We ran DFT (PBEsol) on a (010)-oriented HgCu₂GeSSe₃ surface (space group Cm) (8.0 Å thick film) and found that its γ_surf is 0.48 J/m².
We ran DFT (r2SCAN) on a 2D form of Sn₃TiS₂Se₆ and found that its E_vac − E_CBM is 5.90 eV.